Sc3Co8Ga [R3m] was studied in r2SCAN, where its mean Bader charge (Sc) equals 1.50 e, its mean Bader charge (Co) equals -0.55 e and its mean Bader charge (Ga) equals -0.09 e.